Simulation summary

Calculations on Pd8SnGe (space group C2/m) with revTPSS (remark: doubtful: it includes the strain energy of another functional's geometry) yield an energy of mixing from Pd4Sn and Pd4Ge in the Cmmm structure of 19.77 meV/atom.